Computed values

| Crystal | Case | Method | Remark | Result |
|---|---|---|---|---|
| Mn at the coincidence interface of Ir(111) with two sheets of graphene | one solute atom per 0.83 nm², matched at 13:16 surface cells, rotated by 13.9°, graphene strained by -0.5% and -0.5% | rev-vdW-DF2 | the same calculation in r2SCAN missed its lab check; an idealized interface, with no sites tried inside the graphene | strengthening/embrittling energy per solute atom in the Rice-Wang model (solute on the cleaved graphene face, embrittling when negative) 4.51 eV |
| wurtzite ZnO:Y with 4.17% cation-site substitution and 2.08% of cation sites vacant for charge compensation | stress-free, one quasi-random Zn45Y2O48 cell, lowest unconstrained path found for polarization reversal in 48 formula units | DFT (LDA) | not checked against measurements | barrier height for polarization switching 56.0 meV per formula unit |
| second transition state for Si–O bond cleavage in Si(OSiH$_{3}$)F$_{2}$-OSiH$_{3}$ (SiO$_{2}$ cluster model) by H$_{3}$PO$_{4}$ in aqueous solution | 1 further explicit water, etchant at 1 mol/L, associative path; at this point: Si-O breaks and H transfer | ωB97M-V/SMD//B3LYP-D4 | - | Wiberg index of the scissile Si–O bond to the leaving group 0.45; intrinsic atomic orbital partial charge on the central silicon atom 1.99 e; leaving O atom charge (IAO) -0.92 e |
| transition state of the gas-phase oxidative addition Rh(Me-amd)(CO)2 + CH3CH2I → Rh(Me-amd)(C2H5)I(CO)2 | singlet path; Me-amd: N,N'-dimethylacetamidinate | ωB97X-D3(BJ) | - | unsigned imaginary frequency ν$_{i}$ 468 1/cm; total Hirshfeld charge of the reactant 1 fragment 0.02 e |
| Sc/W co-substituted Pca2₁ ZrO$_{2}$ (Sc on 12.5% of cation sites, W on 6.25% of cation sites) | stress-free, one quasi-random Zr26Sc4W2O64 cell, single domain, axis 1 the long one and 3 along the polarization as counted from fluorite | DFT-HSE06 | not checked against measurements | d$_{33}$ -2.5 pm/V; d$_{31}$ -9.6 pm/V; d$_{32}$ -2.6 pm/V; d$_{15}$ -8.9 pm/V; d$_{24}$ 5.1 pm/V; d33,f (clamped film, along c) -5.01 pm/V |
| NH$_{3}$ on MeCp-covered Rh(111) (MeCp coverage 1.9 nm⁻²) | 1.57 nm² cell | r2SCAN+rVV10//rev-vdW-DF2 | the same calculation in rev-vdW-DF2 missed its lab check on clean surfaces; the slab's lower magnetic state isn't used | adsorption energy, with more negative values meaning stronger binding -0.97 eV |
| clean NiAl(110) | ordered monolayer of the carboxylic acid C11H5F17O2 (R-COOH → RCOO* + ½ H2, R = 1H,1H,2H,2H-perfluorodecyl), 2.47 molecules per nm², 2 per cell | rev-vdW-DF2 | this kind of calculation missed its lab check; such tilts were far too large | mean tilt angle θ of the tails relative to the surface normal 51.5 deg |
| CaF$_{2}$(111) facet | reaction Ca* + 2 F* + 2 Si(CH3)3(OCH3)(g) → Ca vacancy + Ca(OCH3)2(g) + 2 SiF(CH3)3(g) at a top Ca atom (originally bonded to 7 F), 1.52 nm² cell | r2SCAN+rVV10 | this method missed its lab check on which materials etch | overall ΔE per removed atom 6.79 eV |